crystal  space group  case  functional  maximum spin magnetic moment on a single atom [μB]
ScBiFe₂O₆  R3  -  GGA-PBEsol  3.699
Si2GeSn  P3m1  Ga substituting for Si (next to 1 Si and 3 Sn), 1 in 18  HSE  0.131